{"compound": "rhombohedral SrPbSn₂O₆", "space_group": "R3", "method": "MACE-MPA-0 (machine-learned potential)", "remark": "doubtful: the cell and its end members may not have kept one structure", "E_mix (ref. PbSnO₃ and SrSnO₃, both R3̄) [meV per atom]": 8.096}